Bi₂S₃O₁₂ (space group C2/c) by mBEEF (remark: doubtful: it includes the strain energy of another functional's geometry) => energy of formation -1.58 eV/atom; vs measured: Bi2S3O12 (phase not stated): formation enthalpy -607.1 kcal/mol (298 K)
FeCoPt4Ni4 (space group P4mm) by DFT-HSE06 (remark: doubtful: it includes the strain energy of another functional's geometry) => energy of formation -0.33 eV/atom
Ba-Sr-Mg-La compound BaSr₈MgLa₂ (space group Imm2) by r2SCAN+SOC (remark: doubtful: it includes the strain energy of another functional's geometry) => energy of formation 0.13 eV/atom
Pt-Au-Cu-In compound PtAuCuIn (space group I-4m2) by DFT (LDA) (remark: doubtful: it includes the strain energy of another functional's geometry) => energy of formation -0.22 eV/atom
Ga₄Ag₃PdSrBa (space group I2₁2₁2₁) by DFT-r2SCAN => energy of formation -0.40 eV/atom
RbKAuAs (rubidium potassium gold arsenide) (space group Ama2) by vdW-DF3-opt1 (remark: doubtful: it includes the strain energy of another functional's geometry) => energy of formation -0.53 eV/atom
SrCaSi₄ (strontium calcium silicide) (space group I-4m2) by DFT-HSE06 (remark: doubtful: it includes the strain energy of another functional's geometry) => energy of formation -0.33 eV/atom
Zn2Se3O (space group Pn-3m) by DFT-PBEsol => energy of formation 0.12 eV/atom
Nb3Br8 (space group P-3m1), sheet, 1 layer by SevenNet-0 (machine-learned potential) (remark: doubtful: it includes the strain energy of another functional's geometry) => energy of formation -1.05 eV/atom
Y₂Zn₆Ge₃ (yttrium zinc germanide) (space group P-62m) by r2SCAN+rVV10 (remark: doubtful: it includes the strain energy of another functional's geometry) => energy of formation -0.45 eV/atom
Al₃InP₃Sb (space group Pm) by GAM => energy of formation 0.15 eV/atom
Li-Ta-Co-Al compound LiTaCoAl (space group F-43m) by PET-OMat-S (machine-learned potential) => energy of formation -0.33 eV/atom